Calculations on w-BN(10-10) surface (P63mc) (t_film = 8.8 Å) with WC yield an electron affinity χ of 2.7 eV. When BN (cubic, F-43m) is measured, the electron affinity is -0.3 eV. With HSE06@PBE, we obtain for a sheet of Ge2Sb2Se5 (P-3m1) (2 layers) an electron affinity χ of 4.6 eV. Calculations on a (110) surface slab of CdSe (roughly 8 Å in thickness, outermost Se sites occupied by S) with r²SCAN yield an electron affinity χ of 4.7 eV. Calculations on ordered Zr0.5Ti0.5O2(100) surface (Pmn21) (t_film = 3.9 Å) with PBEsol yield an electron affinity χ of 3.4 eV. With PBEsol+D3(BJ), we obtain for the (11-20) surface of CuPt-ordered InAlP2 (R3m) (8.1 Å film) an electron affinity χ of 4.1 eV. With PBE+D3(BJ), we obtain for an ultrathin sheet of ordered In0.5Ga0.5Se (C2/m) (2-layer-thick film) an electron affinity χ of 4.2 eV. Calculations on ordered Ga0.2Al0.8As(100) surface (I-4) (t_film = 13.5 Å) with PBE yield an electron affinity χ of 4.2 eV. Calculations on NaMgAs(100) surface (P4/nmm) (t_film = 10.9 Å) with rev-vdW-DF2 yield an electron affinity χ of 3.7 eV. With PBE, we obtain for ordered In0.5Al0.5P0.5As0.5(010) surface (Pm) (t_film = 14.3 Å) an electron affinity χ of 4.2 eV. With HSE06@PBE, we obtain for wurtzite ZnS(10-10) surface (t_film = 6.6 Å) an electron affinity χ of 3.2 eV. Experiment gives ZnS (zincblende, F-43m) an electron affinity of 3.9 eV. Calculations on Al3AsSb2(11-20) surface (P3m1) (t_film = 10.6 Å) with PBE yield an electron affinity χ of 4.2 eV. With PBEsol, we obtain for the (001) surface of baddeleyite-type NbNO (P21/c) (10.2 Å film) an electron affinity χ of 5.3 eV. With r²SCAN+rVV10, we obtain for an ultrathin sheet of ordered GeS0.5Se0.5 (P21/m) (3-layer-thick film) an electron affinity χ of 3.6 eV. Calculations on the (0001) surface of alpha-quartz SiO2 (P3221) (9.1 Å film) with HSE06@PBE yield an electron affinity χ of 4.1 eV. Experiment gives SiO2 (phase not stated) an electron affinity of 0.9 eV. With SCAN, we obtain for the (11-20) surface of Ga2AlAs3 (P3m1) (8.1 Å film) an electron affinity χ of 4.0 eV. With PBE, we obtain for 4H-SiC(10-10) surface (5.4 Å film with H-terminated surfaces) an electron affinity χ of 1.9 eV.